DFT results

When TiPdSi₂(010) surface in P2₁/m (t_film = 7.1 Å) is calculated with DFT (PBEsol), the E_vac − E_F is 4.59 eV.
When alpha-copper indium selenide(110) surface (t_film = 4.2 Å) is calculated with PW91, the conduction band minimum below the vacuum level is 4.07 eV. In the lab, CuInSe2 (chalcopyrite, I-42d) shows an electron affinity of 4.58 eV (300 K).
When CdZn₅S₄Se₂ in Cm is calculated with MACE-MPA-0+D3(BJ) (machine-learned potential), the volume is 21.4 Å³/atom.
We ran DFT (PBEsol) on a Pb substitutional on Ga in In₂GaP₂Sb in P3m1 (site fraction 1/4) and found that its unit-cell parameter a is 4.254 Å, its c-axis lattice parameter is 10.40 Å, its average distance from the impurity site to the 4 nearest atoms is 2.749 Å and its ΔV/V (per-atom volumes) is 3.054 %.
When a neutral Se-site vacancy (next to 3 Nb) in NbWSe₄ in P-6m2 (24-atom supercell) is calculated with rVV10, the density of states N(E) averaged over approximately E_F ± 0.4 eV is 0.271 states/eV per atom.
We ran PET-MAD-S 1.6 (machine-learned potential) on Si5C7 in P1 and found that its shear modulus (VRH average) is 148.1 GPa, its Hill-averaged Young's modulus is 356.4 GPa, its highest Γ-point phonon frequency of the simulation cell is 1037 cm^-1, its mixing energy relative to Si and C in the P43212 structure is 126.4 meV per atom, its Poisson's ratio (Voigt–Reuss–Hill average) is 0.203 and its longitudinal acoustic velocity (polycrystalline average) is 10.91 km s⁻¹.
We ran DFT (PBEsol) on Cd₃HgS₄ in Cm and found that its mean nearest-neighbour (NN) distance of sulfur for a coordination number of 4 is 2.532 Å.
When a Nb substitutional on Ta in TaWS₃Se in P3m1 (x_Nb = 25%) is calculated with DFT (PBE), the density of states N(E) averaged over approximately E_F ± 0.4 eV is 0.350 states/eV per atom.